Formula	Case	Functional	Remark	Quadrupole coupling C_Q of ¹⁷O [MHz]
amorphous InGaZnO4 of low density (5.53 g/cm³)	O atom (bonded to 2 Ga and 1 Zn; 2.89 Å from the defect) at an O vacancy holding one H (charge +1; as H on metal; the missing O was bonded to 1 Ga and 2 Zn; nearest metals Ga at 1.7 Å, Zn at 1.8 Å, Zn at 2.4 Å, Zn at 3.3 Å and Zn at 3.4 Å)	LAK on r2SCAN geometries	such values missed their lab check; a learned potential made the glass	4.92